compound & space group & system & functional & remark & interaction energy of the pair (negative for attraction) [eV] \\
\hline
Nb$_5$CuO$_6$ & P4/mmm, tetragonal & dopants far apart & HSE06 hybrid DFT & doubtful: it includes the strain energy of another functional's geometry & -0.600 \\
Ta$_5$CdS$_{12}$ & P3, trigonal & dopants far apart & r2SCAN-L & doubtful: it includes the strain energy of another functional's geometry & -1.135 \\
CoPt3Ni2Al5Cd & P1 & far pair & PET-OMat-S (machine-learned potential) & not the ground state; doubtful: the cell, or its vacuum, may be too small for this result & 0.052 \\
Ag$_{10}$FeCu$_5$ & P4mm, tetragonal & middle pair & DFT-LDA & doubtful: it includes the strain energy of another functional's geometry & -0.106 \\
In$_3$Zn$_2$Ga$_{10}$P$_{15}$ & P1, triclinic & dopants on nearby sites & HSE06 hybrid DFT & doubtful: it includes the strain energy of another functional's geometry & 0.020 \\
Zn6AgTi7O21 & P1 & close pair & PBEsol+U & doubtful: it includes the strain energy of another functional's geometry & -0.229 \\
Au$_8$Cu$_7$Mo & Cmmm, orthorhombic & dopants far apart & GAM & doubtful: it includes the strain energy of another functional's geometry & -0.153 \\
Ga13Pb2Al10N25 & P1 & far pair & PBEsol+D3 & doubtful: it includes the strain energy of another functional's geometry & -0.224 \\
Rh9BiP5 & P2 & far pair & HSE06 hybrid DFT & doubtful: it includes the strain energy of another functional's geometry & 0.341 \\
Be$_7$FeCu$_8$ & Cmmm, orthorhombic & middle pair & r2SCAN meta-GGA & doubtful & -0.066 \\
Rb2K4Tl2SeCl7 & P1 & middle pair & r2SCAN meta-GGA & - & -1.197 \\
Rb5SrK2Zn4Ge4 & Cm & far pair & PBEsol+D3(BJ) & doubtful: it includes the strain energy of another functional's geometry & -0.049 \\
Hf$_2$Nb$_{16}$C$_{15}$ & P1, triclinic & dopants on nearby sites & PET-OMAD-S (machine-learned potential) & - & 0.071 \\
Mg$_5$NiRh$_5$P & C2/m, monoclinic & middle pair & AM05 & doubtful: it includes the strain energy of another functional's geometry & -0.018 \\
Sc$_6$WSi$_7$ & P$\bar{1}$, triclinic & dopants on nearby sites & HSE06 hybrid DFT & doubtful: it includes the strain energy of another functional's geometry & -0.182 \\
Li$_2$Ga$_{22}$Ge$_3$ & P1, triclinic & dopants far apart & DFT-LDA & doubtful: it includes the strain energy of another functional's geometry & -0.351 \\
Ca$_2$Co$_4$Ga$_5$Ge & Cm, monoclinic & dopants on nearby sites & DFT-LDA & doubtful: it includes the strain energy of another functional's geometry & -0.081 \\
Ti3Sn12S15P2Se13 & Cm & close pair & SevenNet-l3i5+D3(BJ) (machine-learned potential) & - & 0.127 \\
Ta$_3$Co$_6$AsP$_5$ & P31m, trigonal & middle pair & r2SCAN+rVV10 & doubtful: it includes the strain energy of another functional's geometry & -0.030 \\
Nb$_2$PtRh$_5$ & Fmm2, orthorhombic & dopants on nearby sites & MS-B86bl & doubtful: it includes the strain energy of another functional's geometry & 0.141 \\
K$_2$Cu$_4$Nb$_2$TeSe$_7$ & P1, triclinic & dopants on nearby sites & r2SCAN+D3(BJ)+SOC & doubtful: it includes the strain energy of another functional's geometry & -0.019 \\
In$_3$Ga$_6$As$_8$Te & R3m, rhombohedral & dopants far apart & GGA-PBEsol & doubtful & 0.239 \\
In$_6$SnP$_4$As$_2$Sb & C2, monoclinic & dopants on nearby sites & vdW-DF-cx & doubtful: it includes the strain energy of another functional's geometry & -0.043 \\
Rb3K3Pd3SiC5 & P31m & close pair & PET-OMat-S (machine-learned potential) & - & -0.699 \\